- hydrogen interstitial defect in a-In-Ga-O, In/Ga = 3/1, charge -1, hydroxyl O bonded to Ga at 1.92 and 2.22 Å and In at 2.47 Å, next O at 2.38 Å from H: r²SCAN (remark: a learned potential made the glass; this method's wavenumbers just missed their lab check) harmonic O-H stretch wavenumber 3694 cm-1, O-H bond length 0.969 Å, Bader charge of H 0.56 e
- hydrogen-terminated (100) surface of Si₀.₅Ge₀.₅ (2×1 reconstruction, one H per dimer atom), reaction Si-H* + SiH2Cl2 → Si-SiH2Cl* + HCl (ligand exchange on a hydrogen-ended surface), 1.22 nm² surface cell: HSE06-D3(BJ)//r2SCAN+rVV10 (remark: not checked against measurements; one random arrangement of the alloy) adsorption energy before reaction (negative if bound) -0.43 eV, reaction energy (from the separated reactants to the separated products) 0.43 eV, reaction energy (from the separated reactants to the adsorbed products, before desorption) 0.21 eV, desorption energy of the gaseous product 0.22 eV
- antipolar orthorhombic (Pbca) ZrO2 with Si on 12.5% of the cation sites, with the dopants clustered on neighbouring sites, stress-free, Zr28Si4O64 cell: LDA (remark: not checked against measurements; the monoclinic phase is strongly distorted) energy relative to the monoclinic phase 68.2 meV per formula unit
- gas-phase reaction AlCl2(NHEt) → AlCl2(NH2) + C2H4: r2SCAN-D4//PBE0-D3(BJ) (remark: not checked against measurements) activation enthalpy at 298 K (one step) 300.8 kJ/mol
- substitutional nitrogen impurity (N_O) in amorphous In-Ga-Zn-O of composition In:Ga:Zn = 2:3:1, at the oxygen site bound to gallium at 1.81 and 1.87 Å and to indium at 2.25 Å before defect formation: HSE06 (relaxed in HSE06) (remark: a learned potential made the glass; not checked against measurements, and a related check on crystals missed; one site in one model) effective correlation energy U -0.47 eV
- NbAs [I4₁md], suspended (001)-oriented film, 1.77 nm in thickness,, asymmetric slab of 12 atomic layers, ordered H adlayer (8.3 atoms/nm²) on the Nb-terminated top surface, 300 K, transport along the higher-conductivity in-plane <100> direction: PBEsol on rescaled r2SCAN geometries (remark: not checked against measurements; functionals differ widely on its moments) ballistic conductance per width 8.19 G₀/nm, ballistic conductance per cross-sectional area 0.362 ×10¹⁵ S/m², ratio to the bulk's ballistic conductance per area 6.66, ratio to the bulk's conductivity (at the same constant relaxation time) 4.91, ratio to the clean film's ballistic conductance (along the same crystal direction) 1.07
- amorphous oxide of In and Ga in the atomic ratio 1:5, Ga atom (neighbours O at 1.92, 1.95, 1.97, 1.99, 2.10 and 2.32 Å; nearest metal Ga at 3.13 Å), pristine, quenched model 2: r²SCAN (remark: not checked against measurements; a learned potential made the glass) initial-state Ga 1s binding-energy shift (relative to its element's mean in the defect-free film) 0.30 eV
- α-quartz SiO2 [P3221], vacancy of Si next to interstitial H, charge -3, C1 symmetry, local vibrational mode: the highest of 3, mainly a stretch of O-H: PBEsol at r2SCAN's lattice (remark: may depend on the cell's size and k-points; rough, as the stretch pulls hard on its neighbours) harmonic wavenumber 1749 cm-1
- AlCl(SH) → Al(SH) + Cl (gas phase): CCSD(T)//ωB97X-D3(BJ) (remark: not checked against measurements) bond dissociation energy at 0 K 3.26 eV
- SiBr₃Cl adsorbed on Si-terminated t-MoSi₂(112): detailed balance with unit sticking on rev-vdW-DF2 (remark: this method missed its lab check on binding energies) log10 of the desorption rate constant in s⁻¹ (200 °C) 12.0, log10 of the desorption rate constant in s⁻¹ (300 °C) 12.8, log10 of the desorption rate constant in s⁻¹ (400 °C) 13.3
- MoCl₂ adsorbed on the (110) facet of Mo₅Si₃ with Si as the terminating layer: optB88-vdW//rev-vdW-DF2 (remark: the same calculation in rev-vdW-DF2 missed its lab check) formation energy (against Mo(s), HCl(g) and H2(g)) -2.54 eV
- unsupported (001) nanosheet comprising 6 cationic layers of antipolar Pbca-Hf₀.₅Zr₀.₅O₂, indices for lattice parameters 10.0, 5.2 and 5.1 Å, cation planes alternately Hf and Zr, ε_biaxial = +1.5%, pristine surfaces: r2SCAN+rVV10 (remark: not checked against measurements) mean cation Bader charge in cation layer 1 (counted from the surface, mean of both faces) 2.58 e, mean cation Bader charge in cation layer 2 (counted from the surface, mean of both faces) 2.66 e, mean cation Bader charge in cation layer 3 (counted from the surface, mean of both faces) 2.67 e
- diamond cubic Si [Fd-3m], Sn on Si's site, neutral: PBEsol (partly with r2SCAN force constants) + T-matrix (remark: not checked against measurements) resonant phonon-scattering frequency 2.4 THz
- bare Ir(111) slab, surface Ir atom (bonded to 9 Ir, and to Cl of the adsorbate; 0.1 Å above the adsorbate-free surface's top heavy atom; one of 2 alike) beside intact adsorbed MoCl5, at a coverage of 0.98/nm²: PBEsol ΔSCF on r2SCAN+rVV10 geometries (remark: its lab check passed, but had no case like this; may be in another magnetic state) core-level Ir 4f7/2 binding energy (from the Fermi level, calibrated to one measured line) 60.56 eV, core-level Ir 4f7/2 binding-energy shift (relative to the substrate's own line) -0.25 eV
- reaction of Si(NH₂)₂(OH)-NHSiH₃ (Si3N4 cluster model) with two HF in water to break the Si–N bond, microsolvated by 3 additional H2O, c(preassociated etchant) = 1 mol/L, associative path: ωB97M-V/SMD//B3LYP-D4 (remark: this method missed its lab check) electronic energy of the product complex relative to the separated reactants -220.3 kJ/mol
- H₂ adsorbed on C₂H₅-precovered Ru(101̄5) with 5.9 C₂H₅ per nm², surface cell area 1.35 nm²: rev-vdW-DF2 (remark: this method missed its lab check on clean surfaces; the layer rearranges into a lower form than its reference; it may split as it lands; the search may have missed a lower arrangement of the layer) adsorption energy (negative if bound) -0.30 eV, change in adsorption energy from the clean surface (positive if weaker) 0.31 eV
- RhAl thermal ALD on Al/Rh-terminated RhAl(110) using sequential Rh(CH₂CHCH₂)(CO)₂, Al(N(CH₃)₂)3 and H₂ pulses, doses: 10 Pa for 2 s then 100 Pa for 10 s then 100 Pa for 10 s, with 5 s purges: a mean-field microkinetic model on optB88-vdW//rev-vdW-DF2 (worse than guessing on published processes) (remark: this model missed its lab check; the model has no sink for the precursor's carbon, so any that stays limits growth; self-limited growth, off the film's composition) net Al growth per cycle (300 °C) 1.6 atoms/nm², net Rh growth per cycle (300 °C) 7.1 atoms/nm²
- MgCu4In [F-43m], r2SCAN structure: GGA-PBEsol product ρλ of resistivity and mean free path (constant mean free path) 8.62 ×10⁻¹⁶ Ω m²
- monoclinic Ga₂O₃, O vacancy, O site surrounded by 3 Ga atoms averaging 1.91 Å away, m_tot(q = +2) = 0 μB, m_tot(q = +1) = 1 μB, q = +2 not in its ground-state configuration: r2SCAN + one-dimensional multiphonon theory with HSE06 coupling (remark: one charge is never the lowest (negative U); one vibration describes it poorly; the host also self-traps holes; the repulsion is overstated; such values missed their lab check badly, and real capture can be far faster) direct multiphonon capture cross-section at 300 K (hole capture at charge +1) 1.3e-22 cm²
- amorphous In-Ga-Zn oxide (In:Ga:Zn = 5:1:6), Zn atom (neighbours O at 1.97, 1.98 and 1.98 Å; H at 1.59 Å; nearest metal Zn at 2.84 Å; 1.59 Å from the defect) at an O vacancy holding one H (charge -1; as H on metal; the missing O was bonded to 2 In and 2 Zn; nearest metals In at 1.6 Å, In at 1.9 Å, In at 2.5 Å, Zn at 2.5 Å and Zn at 2.8 Å): LAK ΔSCF on r2SCAN geometries (remark: not checked against measurements; a learned potential made the glass; it may ionize in a larger cell; metals trap two of the electrons, and in HSE06 such forms are almost never as stable as charge +1; includes a lasting rearrangement of the glass; without the cell's charged background, about 0.2 eV higher per unit of positive charge) core-level Zn 2p binding-energy shift (relative to its element's mean in the defect-free film) -0.11 eV
- MgCp2 adsorbed on Ge(100)-(2×1), with one Cl on each dimer atom, coverage 0.78 per nm², reacted: MgC10H10Cl (with Cl from the surface, on Cl and Ge), 4 Mg-C bonds opened: HSE06-D3//r2SCAN+rVV10 (remark: not checked against measurements; other products may be lower) reactive adsorption energy from the gas (negative if exothermic) -1.13 eV
- TiSi [Pnma], one C atom captured by the Ti monovacancy, C coordinated by 2 Si and 3 Ti: PBEsol on rescaled r2SCAN geometries (remark: not checked against measurements) binding energy of interstitial C to the vacancy (positive if they attract, without zero-point energy) 0.43 eV, binding energy of interstitial C to the vacancy (positive if they attract, with zero-point energy from r2SCAN) 0.43 eV
- AlN: rev-vdW-DF2 (remark: not checked against measurements) harmonic enthalpy of formation at 298 K (from solid Al and N2 gas at 1 bar) -1.538 eV/atom
- Cl + Zr system (two neutral atoms in free space), Φ = V/V_C, with V_C the bare-nucleus Coulomb repulsion, lowest electronic state found: scalar-relativistic r2SCAN (remark: not checked against measurements; r2SCAN's free Zr atom has a configuration that isn't the lowest in CCSD(T)) screening function (1.5 Å apart) 0.00187, screening function (1.6 Å apart) 0.00102, screening function (1.8 Å apart) -0.000111, screening function (2 Å apart) -0.000735